DFT results

* Sr5Mg18Si13 (P-62m): r2SCAN meta-GGA electrons per atom (filled shells, Si 3p) 4.3, band centre from the Fermi level (filled shells, Si 3p) -2.63 eV
* orthorhombic La11Rh4Ga9 (#65): r2SCAN meta-GGA electrons per atom (filled shells, Ga 4s) 1.2, band centre from the Fermi level (filled shells, Ga 4s) -6.00 eV, electrons per atom (filled shells, Ga 4p) 2.0, band centre from the Fermi level (filled shells, Ga 4p) -1.65 eV
* orthorhombic Sr3Zn4Ga4 (#71): r2SCAN meta-GGA electrons per atom (filled shells, Zn 3d) 10, band centre from the Fermi level (filled shells, Zn 3d) -7.38 eV, electrons per atom (filled shells, Ga 4s) 1.6, band centre from the Fermi level (filled shells, Ga 4s) -6.18 eV, electrons per atom (filled shells, Ga 4p) 3.2, band centre from the Fermi level (filled shells, Ga 4p) -1.96 eV
* orthorhombic Ba6Y3Cu9O20 (#47): r2SCAN meta-GGA electrons per atom (filled shells, Ba 5p) 5.9, band centre from the Fermi level (filled shells, Ba 5p) -11.23 eV, electrons per atom (filled shells, Y 4d) 1.2, band centre from the Fermi level (filled shells, Y 4d) -3.71 eV, electrons per atom (filled shells, Cu 3d) 9.2, band centre from the Fermi level (filled shells, Cu 3d) -2.67 eV
* monoclinic Pt4Ge2Bi3 (#12): r2SCAN meta-GGA electrons per atom (filled shells, Pt 5d) 9.0, band centre from the Fermi level (filled shells, Pt 5d) -3.51 eV, electrons per atom (filled shells, Ge 4s) 1.6, band centre from the Fermi level (filled shells, Ge 4s) -8.96 eV, electrons per atom (filled shells, Ge 4p) 2.7, band centre from the Fermi level (filled shells, Ge 4p) -4.30 eV
* trigonal RhSi2O(PO4)3 (#150): r2SCAN meta-GGA electrons per atom (filled shells, Rh 4d) 7.2, band centre from the valence band top (filled shells, Rh 4d) -1.89 eV, electrons per atom (filled shells, Si 3p) 0.9, band centre from the valence band top (filled shells, Si 3p) -7.86 eV, electrons per atom (filled shells, P 3p) 1.0, band centre from the valence band top (filled shells, P 3p) -7.14 eV
* tetragonal Ta8Ir (#139): r2SCAN meta-GGA electrons per atom (filled shells, Ta 5d) 4.0, band centre from the Fermi level (filled shells, Ta 5d) -1.95 eV, electrons per atom (filled shells, Ir 5d) 7.8, band centre from the Fermi level (filled shells, Ir 5d) -3.54 eV
* TbMg2 (P63/mmc): r2SCAN meta-GGA electrons per atom (filled shells, Tb 5d) 2.5, band centre from the Fermi level (filled shells, Tb 5d) -1.16 eV